Calculated properties

Within DFT (PBEsol), a slab cut parallel to the (010) plane of MnB4 (thickness t ≈ 11 Å) is found to have a spin polarisation near the Fermi level of 19.40 % and a largest spin moment on one atom of 0.474 μB.
Within AM05, the (100) surface of FePt2Ni in I-4m2 (3.7 Å film) (remark: doubtful) is found to have a spin polarisation near the Fermi level of -49.80 %.
An atomically thin sheet of monoclinic Ti2ZrMoTe8 in P2/m (1 monolayer) was studied in rVV10 (remark: not the ground state; doubtful), where its spin polarisation near the Fermi level equals 0.08 %.
cubic ScVF6 in Fm-3m was studied in TM, where its spin polarisation near the Fermi level equals 100 % and its largest spin moment on one atom equals 1.834 μB.
Mn substituting for Co (site 1 of 3) in Ru2RhCo3Al6 in P1 (1 in 9) was studied in r2SCAN meta-GGA (remark: doubtful), where its spin polarisation near the Fermi level equals -10.36 %, its net spin moment of the cell equals 3.733 μB and its largest spin moment on one atom equals 3.410 μB.
Within vdW-DF, a (100)-oriented tetragonal Co2AgCu surface in I4/mmm (film thickness 3.6 Å) (remark: doubtful) is found to have a spin polarisation near the Fermi level of -68.19 %.
Within HSE06 hybrid DFT, the (110) surface of HfFePtAl in F-43m (4.4 Å film) (remark: doubtful) is found to have a spin polarisation near the Fermi level of -16.76 %.
The (101) surface of Sr3Co2O4Cl2 in I4/mmm (7.6 Å film) was studied in DFT-LDA (remark: doubtful), where its spin polarisation near the Fermi level equals -90.22 %.
Pb substituting for Al in Co2Cu2Al in R-3m (1 in 7) was studied in r2SCAN meta-GGA, where its spin polarisation near the Fermi level equals -49.31 % and its largest spin moment on one atom equals 1.648 μB.
a (001)-oriented tetragonal NiAu8 surface in I4/mmm (film thickness 4.0 Å) was studied in DFT (PBEsol), where its spin polarisation near the Fermi level equals -53.79 % and its largest spin moment on one atom equals 0.504 μB.
Mn substituting for Si (next to 1 Ge and 3 Si) in SnSiGe2 in P3m1 (1 in 8) was studied in DFT (PBEsol), where its spin polarisation near the Fermi level equals -4.34 %, its net spin moment of the cell equals 3.912 μB and its largest spin moment on one atom equals 3.203 μB.
a (100)-oriented tetragonal MnPdP surface in P4/nmm (film thickness 7.3 Å) was studied in DFT (PBEsol), where its spin polarisation near the Fermi level equals -6.76 % and its largest spin moment on one atom equals 2.828 μB.
The (111) surface of TmPt3 in Pm-3m (4.7 Å film) was studied in DFT (PBEsol), where its spin polarisation near the Fermi level equals -63.45 % and its largest spin moment on one atom equals 1.511 μB.
An atomically thin sheet of GdTe3 was studied in DFT (PBEsol) (remark: doubtful), where its spin polarisation near the Fermi level equals -16.39 %.
Er at the Th position (Er_Th) in C15 Mg2Th (1 of 8 replaced) was studied in DFT (PBEsol), where its spin polarisation near the Fermi level equals -16.72 %, its net spin moment of the cell equals 2.419 μB and its largest spin moment on one atom equals 2.463 μB.
A substitutional Co atom (Co_Ir) in face-centered cubic Ir (12.5% Co substitution) was studied in optB88-vdW, where its spin polarisation near the Fermi level equals 5.96 %.